Computed values

When a surface Zr atom (bonded to 6 O, and to Cl of the adsorbate; 1.5 Å below the adsorbate-free surface's top heavy atom; one of 2 alike) beside the adsorbed product of the step O-H* + HfCl4 → O-HfCl3* + HCl on surface-hydroxylated m-ZrO₂(1̄11) (4.5 OH_br/nm²) (0.75 nm⁻² coverage) is calculated with PBEsol ΔSCF on r2SCAN+rVV10 geometries (remark: its lab check passed, but had no case like this; its calibration, in a metal, may not carry over; the product may have lower forms; less sure for a transition metal in a compound), the E_B(Zr 3d5/2) (adsorbate-free surface E_vac = 0, calibrated to one experimental line) is 185.65 eV.